Computed values

Formula	System	Functional	Remark	Ge-O distance at the transition state (a bond that the reaction forms) [Å]	Ge-H distance at the transition state (a bond that the reaction forms) [Å]	Scissile O–H bond length in the transition structure [Å]	Scissile Ge–Ge bond length in the transition-state geometry [Å]	TS imaginary frequency (lower bound) [cm⁻¹]
dimerized Si0.5Ge0.5(100)-(2×1) with all dimer atoms singly capped by hydrogen	etch step (*Ge)(*Si)(*SiH)GeH + H2O(g) → (*Si)(*SiH)GeH(OH) + *GeH (H2O breaking the Ge-Ge back bond), at the Ge initially bonded to H (1.54 Å), Si (2.40 Å), Si (2.46 Å) and Ge (2.44 Å), breaking its 2.44 Å bond, 1.22 nm² cell	r²SCAN+rVV10	one random arrangement of the alloy	1.93	1.82	1.19	3.44	674